Formula, Symmetry, Functional, Remark, Formation energy [eV/atom]
ordered In0.8Ga0.2N, "I-4, no. 82", PET-OMat-S (machine-learned potential), -, -0.06
Na4In4As3P, "P1, no. 1", PBEsol, -, -0.32
FeCo9Zn2, "P4/mmm, no. 123", PET-OMat-S (machine-learned potential), -, 0.05
PSb2Te4, R-3m, rVV10, -, 0.06
Ta3TiC2Ge2, "P3m1, no. 156", PET-OMat-S (machine-learned potential), -, -0.62
Rh7Co, Fm-3m, HSE06, not the ground state, -0.10
K2NaHfOF5, "I4mm, no. 107", SCAN, doubtful: it includes the strain energy of another functional's geometry, -3.42
C4H4I2HgN2, "C2/c, no. 15", LDA, doubtful: it includes the strain energy of another functional's geometry, -0.16
BaSnTi2O6, "Cm, no. 8", r2SCAN, -, -2.96
CsCaP, "P4/nmm, no. 129", MACE-MPA-0 (machine-learned potential), -, -0.81
RuAl2B2, "P4/mbm, no. 127", PBEsol, -, -0.33
Pd6BiTe2, I4mm, LDA, doubtful: it includes the strain energy of another functional's geometry, -0.28
Mg4In4Ge, "Cm, no. 8", r2SCAN, -, -0.05
Hg2Sn2STe3, "Pmmm, no. 47", AM05, -, -0.18
MnRu2Li, Fm-3m, RPA@PBEsol, not the ground state; doubtful: it includes the strain energy of another functional's geometry, 0.21
KNaLiCu3P2, "R3m, no. 160", PBEsol, -, -0.34
La2Pd6In, "P-3m1, no. 164", HSE06, -, -0.93
NiTa2O6, Cmmm, PBEsol, not the ground state, -2.38
Ba2PdCu3Ga4, "P-4m2, no. 115", PET-OMat-S (machine-learned potential), doubtful: it relaxed to a cell whose proportions differ from the given one's by over 8%, -0.32
V8Pt, "I4/mmm, no. 139", HSE06, -, -0.26
HfTi3C2N2, "R-3m, no. 166", r2SCAN, -, -1.49
Pt5Ga3, "Pbam, no. 55", r2SCAN, -, -0.59
SnPb4S3Se2, I4/mmm, LDA, -, -0.63
HfZnGa2, "P4/mmm, no. 123", RPA@r2SCAN, doubtful: it includes the strain energy of another functional's geometry, -0.39
Hf2CoAl4, "Cm, no. 8", MS-PBEl, doubtful: it includes the strain energy of another functional's geometry, -0.27
Ba4Mo2SO7, C2/m, r2SCAN+rVV10, -, -2.49
AuGa, P21/m, PBEsol, -, -0.22
Ga5Al3P6As2, "Cm, no. 8", PBEsol, -, -0.43
Ge2C3, Imm2, r2SCAN+rVV10, -, 0.76
Pb5SSe3Te, "R3m, no. 160", LDA, doubtful: it includes the strain energy of another functional's geometry, -0.56
Zr2InTe4, "P2/m, no. 10", HSE06, -, -0.89
Ti2Ag5, "I4/mmm, no. 139", BEEF-vdW, doubtful: it includes the strain energy of another functional's geometry, 0.00